Computed values

- germanium disulphide (I-42d, No. 122), at 6 GPa: PBEsol (remark: without LO-TO splitting) ω_max(Γ) 413 cm⁻¹
- Zr2Ir3Al2 (R-3m): vdW-DF-C09 DOS near E_F (about ±0.2 eV) 0.267 states/eV per atom
- Co2InGe2 (P-3m1, No. 164): r²SCAN (remark: without LO-TO splitting) ω_max(Γ) 321 cm⁻¹
- SrIn2I4 (C2/m), -2.4% biaxial strain in the (010) plane: rVV10 (remark: without LO-TO splitting) ω_max(Γ) 138 cm⁻¹
- Ge7Si5C2 (R3m, No. 160): PBEsol (remark: without LO-TO splitting) ω_max(Γ) 621 cm⁻¹
- Sc3In3GaN7 (R3m, No. 160): PBEsol static dielectric constant ε_0 52.5
- MnP-type iridium monosilicide: LDA (remark: doubtful: the average over energy may be far from the value at the Fermi level itself, and can even change the other way) DOS near E_F (about ±0.2 eV) 0.435 states/eV per atom
- lanthanum copper oxide (Cmce, No. 64): PBEsol+DMFT largest long-lived d-shell local moment in the paramagnetic state 0.785 Bohr magnetons, instantaneous d-shell moment (maximum over sites) 0.916 Bohr magnetons
- Cd2MgSe2Te (Immm, No. 71): LDA volume 22.7 Å³ per atom
- magnesium boronitride (P4/mmm, No. 123), -0.8% biaxial strain in the (001) plane: r²SCAN energy difference ΔE with respect to the unstrained lattice 1.448 meV/atom, average in-plane stress (σ_xx + σ_yy)/2 (tensile > 0) -2.505 GPa
- Zr3Pd4As4 (I-42m): PET-OMAD-S (machine-learned potential) volume 19.7 Å³ per atom
- Sr2ZrTiO6 (Pm, No. 6): r²SCAN volume 17.5 Å³ per atom